Computed values

Compound, Case, Method, Remark, Electronic energy of the post-reaction complex with respect to the separated reactants [kJ/mol]
scission of the Si-N bond of Si(OH)3-NHSiH3 (a Si3N4 model cluster) by HF2⁻ in aqueous solution, "1 M etchant, no further explicit water, associative path", ωB97M-V/SMD//B3LYP-D4, "this method missed its lab check; with so few waters the separated reactants lie too high, so the etchant seems too reactive", -106.5
the aqueous oxidation of the Si-Si bond of Si(OH)3-SiH(SiH3)2 (a cluster model of silicon) by peracetic acid, "3 further explicit waters, etchant at 1 mol/L, multistep oxidation", ωB97M-V/SMD//B3LYP-D4, this method missed its lab check, -583.8
aqueous Si–N cleavage of the Si(NH2)F2-NHSiH3 cluster model of SiN_x with water as the reactant and NH3 as the promoter, "3 additional explicit H₂O, etchant at 1 mol L⁻¹, associative reaction path", ωB97M-V/SMD//B3LYP-D4, this method missed its lab check, -119.0
Si–O bond cleavage in Si(OH)3-OSi(OH)3 (a cluster model of SiO2) by HF in aqueous solution, "6 additional explicit H₂O, etchant at 1 mol L⁻¹, associative reaction path", ωB97M-V/SMD//B3LYP-D4, this method missed its lab check, -86.5